Computed values

r2SCAN gives In$_2$Au$_3$Pd (C2/m) (remark: doubtful: the k-mesh, or the interpolation on it, may be too coarse) a unit-cell parameter a of 13.14 angstrom, a cell length b of 3.848 angstrom and a unit-cell parameter c of 9.632 angstrom.

PET-OMat-S (machine-learned potential) gives the (100) InPd$_2$U$_2$ surface (P4/mbm) (3.7 Å thick layer) a surface energy γ of 1.20 J m⁻².

HSE06 predicts that V$_2$Mg$_2$CaO$_8$ (R3m) has a crystal density of 3.424 g cm⁻³, a mean NN distance of 1.783 angstrom, a unit-cell parameter a of 5.601 angstrom, a unit-cell parameter c of 17.06 angstrom, an average distance between Ca and its 4 nearest neighbours of 2.189 angstrom and an average distance between Mg and its 4 nearest neighbours of 2.146 angstrom.

WC gives ordered Sr$_{0.5}$Ca$_{0.5}$Se$_{0.5}$S$_{1.5}$ (Aem2) (remark: doubtful: it includes the strain energy of another functional's geometry) a formation energy from the elements of -1.41 eV atom⁻¹.

LDA predicts that a neutral N vacancy (site 3 of 3) in HfTi7N4 (Imm2) (36-atom cell, from the pure elements) (remark: doubtful: it includes the strain energy of another functional's geometry) has a defect formation energy of 5.67 eV.

PBEsol predicts that InTl$_3$Te$_2$ (Cm) has an enthalpy of mixing ΔH$_{mix}$ from the P63/mmc end members In$_2$Te and Tl$_2$Te of 3.452 meV per atom.

r2SCAN+D3(BJ)-ATM predicts that the (10-10) Ba$_3$Se$_2$Po surface (P-3m1) (4.1 Å thick layer) has a theoretical smallest valence-to-conduction band gap at the same k-point of 1.507 eV.

HSE06 gives the (001) surface of KFeCl4 (P21/c) (4.9 Å film) a theoretical band gap of 3.90 eV.

mBEEF gives the (100) surface of ZrPS (P4/nmm) (7.1 Å film) (remark: doubtful: it includes the strain energy of another functional's geometry) a surface energy γ of 0.84 J m⁻².

PBEsol predicts that neutral Co on the Mo site in AlCo$_2$Mo (Fm-3m) (32-atom host supercell, chemical potentials taken from the elemental phases) has a defect formation energy of -0.18 eV.

N12 gives Zn$_2$IrY$_8$ (C2/m) (remark: doubtful: it includes the strain energy of another functional's geometry) a formation energy from the elements of -0.24 eV atom⁻¹.

r2SCAN-L predicts that SnPb$_5$Se$_5$S (Pm) (remark: doubtful: it includes the strain energy of another functional's geometry) has a formation energy from the elements of -0.63 eV atom⁻¹.

PET-MAD-S 1.6 (machine-learned potential) gives SnTiS2Te2 (Imm2) a θ$_D$ from elastic constants of 184.8 K.

ωB97X predicts that ordered LiHf$_{0.25}$Ti$_{0.75}$RhPb (P-43m) has a theoretical band gap of 5.27 eV.

HSE06 predicts that Al$_9$Ga$_6$As$_2$P$_{10}$Sb$_3$ (P1) (dopants on mutually distant sites) has a theoretical width of the largest electronic gap close to E$_F$ of 1.465 eV and a theoretical highest occupied to lowest unoccupied eigenvalue gap of 1.465 eV.

r2SCAN+D3(BJ) gives ordered Hf$_{0.5}$Ti$_{0.5}$S$_2$ (P-1) a theoretical band gap of 0.55 eV.

r2SCAN+SOC gives S on the Se site in Bi$_2$Sc$_3$Se (C2/m) (1/6 substitution) an electronic density of states near the Fermi level (within about 0.4 eV) of 0.456 states/eV per atom.

PBEsol predicts that neutral Au on the La site in Au$_4$LaBa$_3$ (P4/mmm) (32-atom host supercell, chemical potentials taken from the elemental phases) (remark: doubtful) has a defect formation energy of 1.56 eV.

PBEsol predicts that Sb on the Ta site in TaSi$_2$ (P3$_2$12) (1/9 substitution) has a substitution energy of 5.40 eV.

TPSSh predicts that Co substituting for Cu in spinel GeCu2O4 (I41/amd) (1 in 8) (remark: not the ground state; doubtful) has a theoretical width of the largest electronic gap close to E$_F$ of 1.312 eV and a theoretical highest occupied to lowest unoccupied eigenvalue gap of 1.312 eV.

r2SCAN+D3(BJ) predicts that Sn$_3$GaSc$_2$ (I4$_1$/amd) has an electronic density of states near the Fermi level (within about 0.4 eV) of 0.440 states/eV per atom.

HSE06 predicts that the neutral Ag vacancy (next to 2 Ag, 2 Au and 8 Pd) in AgAu$_2$Pd$_4$ (P1) (28-atom host supercell, chemical potentials taken from the elemental phases) (remark: doubtful: it includes the strain energy of another functional's geometry) has a defect formation energy of 1.56 eV.

rev-vdW-DF2 predicts that Ag$_3$W$_5$ (Immm) has an electronic density of states near the Fermi level (within about 0.2 eV) of 0.668 states/eV per atom.

PBEsol predicts that Si on the Ge site in Ir$_2$Ti$_3$Ge$_3$ (P-62m) (1/9 substitution) has a substitution energy of -0.21 eV.